First-principles data

SrCa3O4 (Pm-3m) / r2SCAN meta-GGA / bulk elastic modulus 110 GPa
Sr2MgPd4Ge3 (P-4m2) / r2SCAN meta-GGA / bulk elastic modulus 87 GPa
SrCuSb (P63/mmc) / r2SCAN+rVV10 / bulk elastic modulus 56 GPa
Zr2Ni4AlSb (P-3m1) / r2SCAN meta-GGA / bulk elastic modulus 160 GPa
Mg7Zr (I4/mmm) / r2SCAN meta-GGA / bulk elastic modulus 46 GPa
Sc2SbTe (R3m) / r2SCAN+rVV10 / bulk elastic modulus 69 GPa
CaIrF6 (R-3) / r2SCAN meta-GGA / bulk elastic modulus 15 GPa
Y4Rh3Cu (P4/mmm) / r2SCAN meta-GGA / bulk elastic modulus 104 GPa
MgAg6Ge (P4/mmm) / r2SCAN meta-GGA / bulk elastic modulus 91 GPa
TiNiPdGa (F-43m) / r2SCAN meta-GGA / bulk elastic modulus 176 GPa
ordered Hg0.25Cd0.75O (Pmn21) / r2SCAN meta-GGA / bulk elastic modulus 95 GPa
ordered Mg0.5Zn0.5S (I-42d) / r2SCAN meta-GGA / bulk elastic modulus 68 GPa
Y5CN4 (R-3m) / r2SCAN meta-GGA / bulk elastic modulus 159 GPa
Sr3Mg5Zn6 (Immm) / r2SCAN meta-GGA / bulk elastic modulus 38 GPa
Na4TiO4 (P-1) / r2SCAN meta-GGA / bulk elastic modulus 58 GPa
Sc3Ru2Ga4 (C2/m) / r2SCAN meta-GGA / bulk elastic modulus 116 GPa
SrMgSi (P4/nmm) / r2SCAN meta-GGA / bulk elastic modulus 45 GPa
Rb2NaMnO4 (P21/m) / r2SCAN+U / bulk elastic modulus 35 GPa
Zr2AlAs (Amm2) / r2SCAN meta-GGA / bulk elastic modulus 128 GPa
HfTiN (Cmmm) / r2SCAN meta-GGA / bulk elastic modulus 208 GPa
NbW3Mo2 (Imma) / r2SCAN meta-GGA / bulk elastic modulus 279 GPa
YMg2GeN (P4/mmm) / r2SCAN meta-GGA / bulk elastic modulus 96 GPa
CeCu3Cr4O12 (Im-3) / r2SCAN+U / bulk elastic modulus 228 GPa
FrCl (Pm-3m) / r2SCAN+rVV10 / bulk elastic modulus 21 GPa